| compound | symmetry | theory | remark | formation energy [eV atom⁻¹] |
|---|---|---|---|---|
| Zr3S3SeTe2 | Cm | HSE06+D3(BJ) | doubtful: it includes the strain energy of another functional's geometry | -1.35 |
| ZnGe | Cm | optPBE-vdW | doubtful: it includes the strain energy of another functional's geometry | 0.20 |
| ordered Ga2Se2.5S0.5 | Cm | PET-MAD-S 1.6 (machine-learned potential) | - | -0.71 |
| WNi4 | I4/mmm | LAK | doubtful: it includes the strain energy of another functional's geometry | 0.15 |
| BiSO3F | P2_1/m | DFT-PBEsol | - | -1.53 |
| Tl3BiTe4 | I4/mmm | r2SCAN+SOC | - | -0.21 |
| La2PbSnO6 | R-3 | TM | doubtful: it includes the strain energy of another functional's geometry | -2.50 |
| SrAgCuGe2 | I-4m2 | rMS-RPBEl | - | -0.35 |
| NaIrS2 | P6_3/mmc | DFT-PBEsol | - | -0.71 |
| Zn2CdS2Se | P3m1 | DFT-PBEsol | - | -0.49 |
| Ga3AlBAs5 | Imm2 | PET-OMAD-S (machine-learned potential) | - | -0.17 |
| Tl3VSe4 | I-43m | hybrid DFT (HSE06) | - | -0.62 |